DFT results

compound; symmetry; case; functional; remark; net magnetic moment [μB per atom]
iron rhodium (FeRh); -; (110)-oriented slab, ca. 11 Å thick, outermost iron exchanged for indium; PBEsol; -; 1.31
CdCl2-type cobalt chloride; #166; nanosheet, 2 monolayers; LDA (VWN); -; 1.00
FeRu; #221; (110) surface, slab thickness = 10.5 Å; LDA (VWN); -; 1.49
bcc iron; -; (110) surface, slab thickness = 9.8 Å; PBE; -; 2.25
Pt3Co2Fe; #12; (010) surface, slab thickness = 3.8 Å; WC; -; 1.45
VRuNb2O8; Immm; -; PBEsol; doubtful; 0.05
AuCo; #123; -; r2SCAN; -; 0.99
MnBe3; #221; (111) surface, slab thickness = 9.3 Å; PBEsol; -; 0.06
chromium niobate (CrNbO4); #119; (100) surface, slab thickness = 3.9 Å; HSE06; -; 0.50
W3Fe; #225; (110) surface, slab thickness = 4.4 Å; PBEsol; -; 0.33
Al2Co; #164; (10-10) surface, slab thickness = 7.1 Å; PBE; -; 0.47
Fe2P2S3Se3; #8; -; HSE06; -; 0.80
AgCo3; #139; (100) surface, slab thickness = 7.4 Å; PW91; -; 1.33
MnCaSi; #129; (100) surface, slab thickness = 3.9 Å; PBE; -; 1.08
FeMnTe2; #164; -; PBE; -; 1.25
H2CoO2; P-3m1; sheet, 3 layers; rev-vdW-DF2; -; 0.60
CoFe2; #69; (010) surface, slab thickness = 4.0 Å; PBE; -; 2.43
Ni3FeB4; #38; (010) surface, slab thickness = 7.1 Å; PBE; -; 0.16
Ni; Fm-3m; (111) surface, 8.0 Å film; PW91; -; 0.65
Ag2Co2AlGaO6; Pmm2; -; PBE+rVV10L; not the ground state; 0.51
KFe2As2; I4/mmm; -; PBE; -; 0.31
L11 CuNi; #166; (10-10) surface, slab thickness = 5.8 Å; WC; -; 0.23
PdNi; -; (110)-oriented slab, ≈8-Å-thick layer, film plane {100} in the underlying cubic frame; PBEsol; -; 0.56
AlGd3C; #221; -; PBE; -; 4.25